Calculated properties

| crystal | symmetry | case | method | remark | result |
|---|---|---|---|---|---|
| α-Al2O3 | R-3c | interstitial N, net spin 1 μB at charge +2 and 2 μB at charge +1 | hybrid DFT (HSE06) | the same atoms are lower as another defect; one vibration describes it poorly; such values missed their lab check | Huang–Rhys factor on the q = +2 potential energy surface, starting from the q = +1 structure 24; effective phonon energy ħΩ in charge state +2, along the +2/+1 configuration coordinate 99 meV; effective phonon energy ħΩ in charge state +1, along the +2/+1 configuration coordinate 53 meV |
| cubic diamond (C) | - | hydrogen interstitial paired with a substitutional silicon impurity, total magnetic moment 0 μB for q = +1 and 1 μB for q = 0, metastable configuration at q = +1 | DFT (r2SCAN) | the pair isn't bound at some charges; one vibration describes it poorly; such values missed their lab check | Huang–Rhys factor on the q = +1 potential energy surface, starting from the q = 0 structure 3.9; effective phonon energy ħΩ in charge state +1, along the +1/0 configuration coordinate 134 meV; Huang–Rhys factor on the q = 0 potential energy surface, starting from the q = +1 structure 15; effective phonon energy ħΩ in charge state 0, along the +1/0 configuration coordinate 132 meV; spectral width of the emission at T = 0 K (h⁺ capture, initial q = 0) 0.16 eV |
| alpha-quartz GeO2 | P3121 | vacancy of Ge, net spin 1 μB at charge -3 and 0 μB at charge -4 | HISS | one charge is never the lowest (negative U); an unsure charge correction; one vibration describes it poorly; such values missed their lab check | Huang–Rhys factor on the q = -3 potential energy surface, starting from the q = -4 structure 160; effective phonon energy ħΩ in charge state -3, along the -3/-4 configuration coordinate 16 meV; Huang–Rhys factor on the q = -4 potential energy surface, starting from the q = -3 structure 49; effective phonon energy ħΩ in charge state -4, along the -3/-4 configuration coordinate 28 meV; spectral width of the emission at T = 0 K (h⁺ capture, initial q = -4) 0.50 eV |
| ordered Hf0.5Zr0.5O2 | Pc, #7 | hydrogen interstitial paired with a tantalum substitutional on hafnium, total magnetic moment 1 μB for q = +1 and 0 μB for q = 0, metastable configuration at q = +1 | HISS | one charge is never the lowest (negative U); a lower electronic state was found; one vibration describes it poorly; such values missed their lab check | Huang–Rhys factor on the q = +1 potential energy surface, starting from the q = 0 structure 36; effective phonon energy ħΩ in charge state +1, along the +1/0 configuration coordinate 77 meV; Huang–Rhys factor on the q = 0 potential energy surface, starting from the q = +1 structure 47; effective phonon energy ħΩ in charge state 0, along the +1/0 configuration coordinate 67 meV |
| alpha-quartz SiO2 | - | hydrogen interstitial paired with a sulfur substitutional on oxygen, total magnetic moment 1 μB for q = 0 and 0 μB for q = -1, metastable configuration at q = -1 | DFT (r2SCAN) | one charge is never the lowest (negative U); one vibration describes it poorly; such values missed their lab check | Huang–Rhys factor on the q = 0 potential energy surface, starting from the q = -1 structure 57; effective phonon energy ħΩ in charge state 0, along the 0/-1 configuration coordinate 34 meV; Huang–Rhys factor on the q = -1 potential energy surface, starting from the q = 0 structure 36; effective phonon energy ħΩ in charge state -1, along the 0/-1 configuration coordinate 71 meV; spectral width of the emission at T = 0 K (h⁺ capture, initial q = -1) 0.64 eV |
| wurtzite AlN | - | oxygen interstitial, total magnetic moment 0 μB for q = 0 and 1 μB for q = -1 | DFT (r2SCAN) | one charge is never the lowest (negative U); one vibration describes it poorly; such values missed their lab check | Huang–Rhys factor on the q = 0 potential energy surface, starting from the q = -1 structure 59; effective phonon energy ħΩ in charge state 0, along the 0/-1 configuration coordinate 38 meV; effective phonon energy ħΩ in charge state -1, along the 0/-1 configuration coordinate 53 meV; spectral width of the emission at T = 0 K (h⁺ capture, initial q = -1) 0.51 eV |
| zincblende GaP | F-43m, #216 | phosphorus vacancy defect, total magnetic moment 1 μB for q = 0 and 0 μB for q = -1 | DFT (r2SCAN) | one charge is never the lowest (negative U); one vibration describes it poorly; such values missed their lab check | Huang–Rhys factor on the q = 0 potential energy surface, starting from the q = -1 structure 46; effective phonon energy ħΩ in charge state 0, along the 0/-1 configuration coordinate 9 meV; Huang–Rhys factor on the q = -1 potential energy surface, starting from the q = 0 structure 48; effective phonon energy ħΩ in charge state -1, along the 0/-1 configuration coordinate 15 meV; PL FWHM (0 K, electron capture, initial charge 0) 0.15 eV; spectral width of the emission at T = 0 K (h⁺ capture, initial q = -1) 0.13 eV |
| wurtzite ZnO | P6_3mc, #186 | phosphorus substitutional on oxygen, total magnetic moment 0 μB for q = +7 and 1 μB for q = +6 | DD-r²SCAN | it has rearranged away from the named sites; the same atoms are lower as another defect; an unsure charge correction; one vibration describes it poorly; from an extrapolated curve; such values missed their lab check | Huang–Rhys factor on the q = +6 potential energy surface, starting from the q = +7 structure 46 |
| monoclinic ZrO2 | - | gold substitutional on zirconium, total magnetic moment 0 μB for q = +1 and 1 μB for q = 0 | hybrid DFT (HSE06) | one charge is never the lowest (negative U); one vibration describes it poorly; from an extrapolated curve; such values missed their lab check | Huang–Rhys factor on the q = +1 potential energy surface, starting from the q = 0 structure 39 |